{"compound": "VCr2Fe6", "space_group": "Immm", "method": "MACE-MPA-0 (machine-learned potential)", "formation energy [eV per atom]": 0.0}
{"compound": "Hf4S5SeTe2", "space_group": "Pm", "method": "SCAN+rVV10", "remark": "doubtful: it includes the strain energy of another functional's geometry", "formation energy [eV per atom]": -1.5}
{"compound": "fergusonite LaNbO4", "space_group": "C2/c", "method": "DFT-HSE06", "formation energy [eV per atom]": -3.3}
{"compound": "RbNiInCl6", "space_group": "P312, trigonal", "method": "DFT (LDA)", "remark": "doubtful: it includes the strain energy of another functional's geometry", "formation energy [eV per atom]": -1.3}
{"compound": "RbTlIn2Cl4", "space_group": "P2/m, monoclinic", "method": "DFT-HSE06", "formation energy [eV per atom]": -1.2}
{"compound": "Li3MoO3F3", "space_group": "R3, rhombohedral", "method": "RPA@r²SCAN", "remark": "doubtful: it includes the strain energy of another functional's geometry", "formation energy [eV per atom]": -2.6}
{"compound": "Zn2Cd2S3Se", "space_group": "Pmm2, orthorhombic", "method": "WC", "formation energy [eV per atom]": -0.7}
{"compound": "Nb2W4Mo3", "space_group": "P-3m1, trigonal", "method": "SG4", "formation energy [eV per atom]": -0.1}
{"compound": "Ba3La3AsP2Se3", "space_group": "Cm, monoclinic", "method": "MS2", "remark": "doubtful: it includes the strain energy of another functional's geometry", "formation energy [eV per atom]": -1.8}
{"compound": "Ba2SiGe3", "space_group": "Imm2", "method": "SOGGA", "formation energy [eV per atom]": -0.5}
{"compound": "MnSn2O2Cl2", "space_group": "C2/m, monoclinic", "method": "DFT-r2SCAN", "remark": "not the ground state; doubtful: it includes the strain energy of another functional's geometry", "formation energy [eV per atom]": -1.5}
{"compound": "LaAlSiO5", "space_group": "C2/c, monoclinic", "method": "OFR2", "formation energy [eV per atom]": -3.2}
{"compound": "Zr2InAl", "space_group": "I-4m2, tetragonal", "method": "DFT (LDA)", "remark": "doubtful: it includes the strain energy of another functional's geometry", "formation energy [eV per atom]": -0.4}
{"compound": "Ca4Sn2N", "space_group": "I41/amd, tetragonal", "method": "DFT-HSE06", "remark": "doubtful: it includes the strain energy of another functional's geometry", "formation energy [eV per atom]": -0.7}
{"compound": "Li2BaMg2Si2", "space_group": "R-3m, rhombohedral", "method": "BLYP", "remark": "doubtful: it includes the strain energy of another functional's geometry", "formation energy [eV per atom]": -0.4}
{"compound": "CaAu2AgAl2", "space_group": "P-3m1, trigonal", "method": "r²SCAN+SOC", "remark": "doubtful: it includes the strain energy of another functional's geometry", "formation energy [eV per atom]": -0.6}